DFT results

When an In atom (bonded to 6 O and 1 H; to 5 O without the defect; 2.39 Å from the defect) at an O vacancy with one H 4.2 Å away (charge -1; as H on metal; the missing O was bonded to 2 In and 1 Zn; the metals nearest to the vacant site are In at 1.6 Å, In at 1.8 Å, Zn at 2.2 Å, Zn at 2.6 Å and In at 3.4 Å) in amorphous InGaZnO4 of low density (5.24 g/cm³) is calculated with r²SCAN (remark: such values missed their lab check, which had only other elements; a learned potential made the glass; metals trap two of the electrons, and in HSE06 such forms are almost never as stable as charge +1), the ¹¹⁵In quadrupolar coupling constant C_Q is -229 MHz and the η (EFG) is 0.68.
When the O atom (of those within 4 Å) whose 1s level changes most at an O vacancy holding one H (charge +1) in amorphous Ga-Zn oxide (Ga:Zn = 1:1) is calculated with r²SCAN ΔSCF (remark: not checked against measurements; a learned potential made the glass; without the cell's charged background, about 0.2 eV higher per unit of positive charge; some sites include a lasting rearrangement of the glass), the O 1s core-level shift (CLS) averaged over 24 sites and referenced to the mean O binding energy in the defect-free film is 0.29 eV, the XPS binding-energy shift of O 1s from the oxygen average in the defect-free film (lowest value among 24 sites) is -0.54 eV, the O 1s chemical shift with respect to the average O 1s binding energy in the defect-free film, highest of 24 sites is 0.89 eV, the O 1s core-level shift (CLS) from the mean O 1s binding energy of the defect-free film, averaged over the 9 sites with 2 Ga and 1 Zn nearest neighbours is 0.28 eV, the O 1s core-level shift (CLS) from the mean O 1s binding energy of the defect-free film, averaged over the 6 sites with 2 Ga and 2 Zn nearest neighbours is 0.42 eV and the mean O 1s core-level binding-energy shift over the 4 sites bonded to 3 Ga (relative to the O mean in the defect-free film) is 0.50 eV.